RPBE on r2SCAN+rVV10 geometries run on short-circuited WSi₂(110)/ZrO₂(001)/WSi₂(110) capacitor with a ferroelectric Pca2_1 film, 8 cation planes thick, tetragonal WSi2 strained to fit the film, abrupt single-domain model, polarization counted from cubic fluorite (remark: the same calculation in r2SCAN+rVV10 missed its lab check; the electrode is strained by up to 7.2%; includes any change in the interface's bonding) finished: ferroelectric modulation of the electron barrier height (polarisation away from minus towards the electrode) = -0.65 eV
LAK on r2SCAN geometries run on a-InGaZnO₄ (cooling rate 270 K/ps), O atom (bonded to 1 In, 1 Ga and 1 Zn; 3.19 Å from the defect) at interstitial H (charge +1; as a hydroxyl; nearest metals Ga at 2.5 Å, Zn at 2.5 Å, Ga at 2.7 Å, Ga at 3.4 Å and In at 3.4 Å) (remark: such values missed their lab check; a learned potential made the glass) finished: electric quadrupole coupling constant C_Q of the O-17 nucleus = 4.81 MHz
transition-state theory on r2SCAN+rVV10 run on amorphous SiO₂ with 4.1×10¹⁴ OH/cm², triethylaluminium adsorbed on a full inhibitor layer of (dimethylamino)trimethylsilane (bound by SiMe3(NMe2) + H* → SiC3H9* + C2H7N; 2.8 per nm²), less one molecule per cell,, 1.45 nm² cell (remark: not checked against measurements; one patch of a glass that a learned potential made; the slab has a lower form; with estimated vibrations) finished: Ea(molecular desorption, 250 °C) in the Arrhenius rate law = 1.03 eV, log10(ν_des / s⁻¹) for desorption of the intact molecule at 250 °C = 19.4, log10 of the rate coefficient for molecular desorption in s⁻¹ at 150 °C = 7.1, log10 of the rate coefficient for molecular desorption in s⁻¹ at 250 °C = 9.5, log10 of the rate coefficient for molecular desorption in s⁻¹ at 350 °C = 11.1
RPBE//r2SCAN+rVV10 run on Cl-terminated Si(001)-2×1 (except at the reaction site), reaction In(CH3)3(g) → In(CH3)2* + CH3* (dissociative adsorption) at the two atoms of one dimer (bare Si and bare Si), 2.36 nm² cell (remark: not checked against measurements) finished: reaction energy ΔE (separated reactants → product) = -2.22 eV
LAK on r2SCAN geometries run on amorphous 4:2:3 indium-gallium-zinc oxide, Zn atom (bonded to 5 O at 1.95 to 2.45 Å), defect-free, quenched sample 3 (remark: such values missed their lab check; a learned potential made the glass) finished: ⁶⁷Zn quadrupole coupling constant (C_Q) = 16.7 MHz
HSE06 on r2SCAN geometries run on amorphous In-Ga-Zn oxide (In:Ga:Zn = 1:3:2), Ga atom (neighbours O at 1.89, 1.90 and 1.91 Å; nearest metal Zn at 2.99 Å; 1.64 Å from the defect) with the most spin in its sphere at an O vacancy (charge +1; the missing O was bonded to 1 In, 1 Ga and 2 Zn; nearest metals Ga at 1.6 Å, Zn at 1.9 Å, Zn at 2.3 Å, In at 2.7 Å and Ga at 3.5 Å) (remark: a learned potential made the glass; this form is never the stable one in HSE06) finished: integrated s spin density within the atom's PAW sphere = 0.146 electrons, p component of the local spin magnetization in the PAW sphere = 0.123 electrons, d-projected spin population within the atomic PAW sphere = 0.007 electrons
LAK on r2SCAN geometries run on P63mc 4H-SiC with 2.78% P occupancy of the Si sublattice (1.3×10²¹ cm⁻³), periodic array of neutral dopants, site beside 4 C (quasi-cubic), at the undoped r2SCAN lattice, site symmetry 3m, no spin-orbit coupling (remark: not checked against measurements; another form is close in energy, and other methods may prefer it) finished: ratio of doped to pristine band group velocity at the Fermi level, with supercell folding corrected for = 0.98, spectral weight of the unfolded band at the Fermi surface = 93 %, fraction of the band's weight on phosphorus at the Fermi surface = 5.8 %, projection of the pristine host band onto the atom the dopant replaces, at the Fermi surface = 1.9 %
r2SCAN ΔSCF on r2SCAN+rVV10 geometries run on Ir(111) with one fcc-bound O atom per four top-layer Ir atoms (2×2 periodicity), surface Ir atom (bonded to 9 Ir, and to I and Hf of the adsorbate; 1.2 Å below the adsorbate-free surface's top heavy atom) beside reacted HfI4 (split into HfI3 (on Ir and O) and I (on Ir)), coverage 0.98 per nm² (remark: its lab check passed, but had no case like this; other products may be lower) finished: EB(Ir 4f7/2) (EF = 0, calibrated to one experimental line) = 60.42 eV, EB(Ir 4f7/2) − EB(substrate Ir 4f7/2) = -0.39 eV, Ir 4f7/2 BE shift from the substrate line (initial-state part only) = -0.46 eV, final-state relaxation term in BE(Ir 4f7/2) − BE(substrate Ir 4f7/2) = 0.07 eV